## Ba3CaMg (Cmcm, No. 63), (001) face, thickness t = 9.3 Å
DFT-PBEsol results
density of states within about 0.2 eV of the Fermi energy: 1.649 states/eV per atom

## Na2TlNbO4 (I-42m, No. 121), (100) face, thickness t = 5.9 Å
hybrid DFT (HSE06) results
IP: 6.88 eV

## WVO4 (Pmn21), (100) surface, 5.6 Å film
r2SCAN+rVV10 results
net spin moment: 0.33 Bohr magnetons per atom

## SrScCuTe3 (Cmcm, No. 63), (110) face, thickness t = 8.0 Å
WC results
remark: doubtful: it includes the strain energy of another functional's geometry
surface energy: 0.61 J/m2

## Ag2InGaTe4 (I-42m), neutral Te vacancy, 32-atom cell, from the pure elements
DFT (LDA) results
remark: doubtful: it includes the strain energy of another functional's geometry
defect formation enthalpy ΔHf: 2.55 eV

## Y3AsS2 (P-3m1), (10-10) surface, 13.6 Å film
vdW-DF2 results
remark: doubtful: it includes the strain energy of another functional's geometry
surface energy: 1.09 J/m2

## ScZr5Ru4 (P4/mmm, No. 123), Ta-on-Zr substitution (site 3 of 3), 1 in every 20 substituted
DFT (r2SCAN) results
ΔE_sub: 0.67 eV

## Fe2Ir (C2/m), (110) surface, 7.9 Å film
SevenNet-0 (machine-learned potential) results
surface energy: 2.80 J/m2

## La4Ti3O12 (R-3), Mo substituting for Ti (site 2 of 2), 1 in 6
DFT-PBEsol results
cell spin magnetic moment: 2 μ_B

## BaCaMg (C2/m, No. 12)
DFT (r2SCAN) results
density of states within about 0.4 eV of the Fermi energy: 1.171 states/eV per atom

## H2MnPO5 (C2/c), S substituting for O (next to 1 P), 1 in 20
hybrid DFT (HSE06) results
remark: not the ground state
calculated widest band gap in the vicinity of the Fermi level: 2.435 eV
calculated HOMO-LUMO energy gap ΔEHL: 2.435 eV
cell spin magnetic moment: 16 μ_B
maximum local spin moment: 3.581 μ_B

## Y2RhGa6 (P-3, No. 147), neutral interstitial N atom, 27-site supercell, all Δμ = 0 relative to the elemental phases
DFT (r2SCAN) results
defect formation enthalpy ΔHf: 0.01 eV

## Ba4AgZn (P4/mmm, No. 123)
DFT (r2SCAN) results
density of states within about 0.4 eV of the Fermi energy: 0.985 states/eV per atom

## InP (indium(III) phosphide), thin film exposing the (100) face, slab thickness of about 14 Å
DFT (r2SCAN) results
electron affinity: 4.00 eV

## BiAs2SbSe2Te4 (Pm, No. 6)
MGGAC results
reciprocal of the direction-averaged inverse hole effective mass: 0.383 m_e

## L21 HfCo2Ga, neutral Hf vacancy, calculated in a cell of 32 atoms
HSE03 results
remark: doubtful
density of states within about 0.4 eV of the Fermi energy: 0.504 states/eV per atom
spin polarization ratio near the Fermi energy: -21.40 %
cell spin magnetic moment: 20.55 μ_B
maximum local spin moment: 1.734 μ_B